DFT results

crystal & symmetry & case & method & r2SCAN Ziman electron-phonon resistivity at 77 K, SOC-corrected where applicable [uOhm cm] \\
\hline
ordered Ta0.5Nb0.5Zn2Ga & P4/mmm, no. 123 & spin-orbit: if heavy & the Boltzmann equation for a metal (r2SCAN, scaled by Ziman's formula, with PBEsol's spin-orbit correction) & 1.01 \\
Al5HfSiZr & Imm2, no. 44 & - & the Boltzmann equation for a metal (r2SCAN, scaled by Ziman's formula, with PBEsol's spin-orbit correction) & 1.41 \\
SeSi2Th3 & Immm, no. 71 & spin-orbit: if heavy & the Boltzmann equation for a metal (r2SCAN, scaled by Ziman's formula, with PBEsol's spin-orbit correction) & 3.77 \\
TaNb2Mo3 & P-3m1 & spin-orbit: if heavy & the Boltzmann equation for a metal (r2SCAN, scaled by Ziman's formula, with PBEsol's spin-orbit correction) & 0.65 \\